[transition-state theory on HSE06-D3(BJ)//r2SCAN+rVV10] amorphous WO₃ with an OH density of 4.1 nm⁻², as a model of native W oxide, bis(acetylacetonato)dicarbonylruthenium adsorbed, 1.46 nm² surface unit cell (remark: not checked against measurements; one patch of a glass that a learned potential made): activation energy of non-dissociative desorption at 250 °C (Arrhenius) = 1.16 eV, decadic logarithm of the molecular desorption rate constant in s⁻¹ at 150 °C = 6.5, decadic logarithm of the molecular desorption rate constant in s⁻¹ at 250 °C = 9.2, decadic logarithm of the molecular desorption rate constant in s⁻¹ at 350 °C = 11.0, decadic logarithm of the molecular desorption rate constant in s⁻¹ at 450 °C = 12.2
[transition-state theory on HSE06-D3(BJ)//r2SCAN+rVV10] OH-terminated amorphous Al₂O₃ (7.2 OH nm⁻²), tricarbonyl(trimethylenemethane)ruthenium adsorbed, 1.11 nm² surface unit cell (remark: not checked against measurements; one patch of a glass that a learned potential made; the slab has a lower form): activation energy of non-dissociative desorption at 250 °C (Arrhenius) = 0.72 eV, decadic logarithm of the molecular desorption rate constant in s⁻¹ at 150 °C = 8.8, decadic logarithm of the molecular desorption rate constant in s⁻¹ at 250 °C = 10.4, decadic logarithm of the molecular desorption rate constant in s⁻¹ at 350 °C = 11.5, decadic logarithm of the molecular desorption rate constant in s⁻¹ at 450 °C = 12.3
[transition-state theory on ωB97M-V//r2SCAN+rVV10] amorphous Si3N4 with 4.3 NH2 and 4.3 NH per nm², methoxo(methyl)bis(methylcyclopentadienyl)hafnium adsorbed on a full inhibitor layer of butanal (bound by butanal → C4H8O*; 0.9 per nm²), 1.16 nm² cell (remark: not checked against measurements; one patch of a glass that a learned potential made; the slab has a lower form; with estimated vibrations): activation energy of non-dissociative desorption at 250 °C (Arrhenius) = 1.14 eV, decadic logarithm of the molecular desorption rate constant in s⁻¹ at 150 °C = 5.2, decadic logarithm of the molecular desorption rate constant in s⁻¹ at 250 °C = 7.8, decadic logarithm of the molecular desorption rate constant in s⁻¹ at 350 °C = 9.6
[transition-state theory on optB88-vdW//r2SCAN+rVV10] bare Mo(110), bis(acetylacetonato)dioxomolybdenum adsorbed on a full inhibitor layer of bis(dimethylamino)dimethylsilane (bound by SiMe2(NMe2)2 → SiC6H17N2* + ½ H2; 2.0 per nm²), less one molecule per cell,, 1.54 nm² cell (remark: not checked against measurements; with estimated vibrations): activation energy of non-dissociative desorption at 250 °C (Arrhenius) = 5.53 eV, decadic logarithm of the molecular desorption rate constant in s⁻¹ at 150 °C = -43.6, decadic logarithm of the molecular desorption rate constant in s⁻¹ at 250 °C = -31.0, decadic logarithm of the molecular desorption rate constant in s⁻¹ at 350 °C = -22.5
[transition-state theory on r2SCAN+rVV10] methyl-functionalized amorphous SiO₂ (model of SiOCH) with 2.8 Si-CH₃/nm² and 1.4 OH/nm², RuO4 adsorbed on a full inhibitor layer of octylphosphonic acid (bound by OctPO3H2 + OH* → PC8H18O3* + H2O; 0.7 per nm²), 1.45 nm² surface unit cell (remark: not checked against measurements; one patch of a glass that a learned potential made; the slab may have a lower form; with estimated vibrations): activation energy of non-dissociative desorption at 250 °C (Arrhenius) = 0.40 eV, log10(A_des / s⁻¹) for molecular desorption at 250 °C = 15.4, decadic logarithm of the molecular desorption rate constant in s⁻¹ at 150 °C = 10.6, decadic logarithm of the molecular desorption rate constant in s⁻¹ at 250 °C = 11.6, decadic logarithm of the molecular desorption rate constant in s⁻¹ at 350 °C = 12.2
[transition-state theory on rev-vdW-DF2//r2SCAN+rVV10] bare Co(0001), MoO2Cl2 adsorbed on a full inhibitor layer of acetic acid (bound by AcOH → C2H3O2* + ½ H2; 6.8 per nm²), less one molecule per cell,, 1.47 nm² cell (remark: not checked against measurements; the inhibitors move aside, over an unknown barrier; with estimated vibrations): activation energy of non-dissociative desorption at 400 °C (Arrhenius) = 1.11 eV, decadic logarithm of the molecular desorption rate constant in s⁻¹ at 250 °C = 6.5, decadic logarithm of the molecular desorption rate constant in s⁻¹ at 400 °C = 8.9, decadic logarithm of the molecular desorption rate constant in s⁻¹ at 550 °C = 10.4
[transition-state theory on optB88-vdW//r2SCAN+rVV10] bare W(110), HfCl4 adsorbed on a full inhibitor layer of hexanethiol (bound by HexSH → C6H13S* + ½ H2; 6.1 per nm²), less one molecule per cell,, 1.48 nm² cell (remark: not checked against measurements; the reference layer relaxed to a lower form; with estimated vibrations): activation energy of non-dissociative desorption at 250 °C (Arrhenius) = 0.54 eV, decadic logarithm of the molecular desorption rate constant in s⁻¹ at 150 °C = 10.1, decadic logarithm of the molecular desorption rate constant in s⁻¹ at 250 °C = 11.3, decadic logarithm of the molecular desorption rate constant in s⁻¹ at 350 °C = 12.1
[transition-state theory on optB88-vdW//r2SCAN+rVV10] clean, unfunctionalized surface of amorphous HfO₂, aniline adsorbed, 1.19 nm² surface unit cell (remark: not checked against measurements; one patch of a glass that a learned potential made): activation energy of non-dissociative desorption at 250 °C (Arrhenius) = 1.96 eV, decadic logarithm of the molecular desorption rate constant in s⁻¹ at 150 °C = -5.2, decadic logarithm of the molecular desorption rate constant in s⁻¹ at 250 °C = -0.7, decadic logarithm of the molecular desorption rate constant in s⁻¹ at 350 °C = 2.3, decadic logarithm of the molecular desorption rate constant in s⁻¹ at 450 °C = 4.5
[transition-state theory on HSE06-D3(BJ)//r2SCAN+rVV10] Cu₂O(100) with 5.6 bridging OH/nm² (model of native copper oxide), dicarbonyl(cyclopentadienyl)cobalt adsorbed, 1.43 nm² surface unit cell (remark: not checked against measurements): activation energy of non-dissociative desorption at 250 °C (Arrhenius) = 0.75 eV, decadic logarithm of the molecular desorption rate constant in s⁻¹ at 150 °C = 8.2, decadic logarithm of the molecular desorption rate constant in s⁻¹ at 250 °C = 10.0, decadic logarithm of the molecular desorption rate constant in s⁻¹ at 350 °C = 11.1, decadic logarithm of the molecular desorption rate constant in s⁻¹ at 450 °C = 11.9
[transition-state theory on r2SCAN+rVV10] bare (0001) face of ruthenium, tetrakis(dimethylamido)hafnium adsorbed on a full inhibitor layer of butanal (bound by butanal → C4H7O* + ½ H2; 3.8 per nm²), 1.57 nm² surface unit cell (remark: not checked against measurements; with estimated vibrations): activation energy of non-dissociative desorption at 250 °C (Arrhenius) = 0.65 eV, log10(A_des / s⁻¹) for molecular desorption at 250 °C = 19.1, decadic logarithm of the molecular desorption rate constant in s⁻¹ at 150 °C = 11.3, decadic logarithm of the molecular desorption rate constant in s⁻¹ at 250 °C = 12.8
[transition-state theory on rev-vdW-DF2//r2SCAN+rVV10] bare C54-phase TiSi₂(001), tetraisopropoxohafnium adsorbed, 1.57 nm² surface unit cell (remark: not checked against measurements; includes a rearrangement of the surface; the slab has a lower form): activation energy of non-dissociative desorption at 250 °C (Arrhenius) = 3.78 eV, decadic logarithm of the molecular desorption rate constant in s⁻¹ at 150 °C = -21.8, decadic logarithm of the molecular desorption rate constant in s⁻¹ at 250 °C = -13.2, decadic logarithm of the molecular desorption rate constant in s⁻¹ at 350 °C = -7.3, decadic logarithm of the molecular desorption rate constant in s⁻¹ at 450 °C = -3.2
[transition-state theory on r2SCAN+rVV10] clean TiN(100) surface, (benzene)(1,3-cyclohexadiene)ruthenium adsorbed, 1.16 nm² surface unit cell (remark: not checked against measurements; the adsorbed molecule has a nearly broken bond): activation energy of non-dissociative desorption at 250 °C (Arrhenius) = 1.14 eV, log10(A_des / s⁻¹) for molecular desorption at 250 °C = 18.6, decadic logarithm of the molecular desorption rate constant in s⁻¹ at 150 °C = 5.0, decadic logarithm of the molecular desorption rate constant in s⁻¹ at 250 °C = 7.6, decadic logarithm of the molecular desorption rate constant in s⁻¹ at 350 °C = 9.3, decadic logarithm of the molecular desorption rate constant in s⁻¹ at 450 °C = 10.6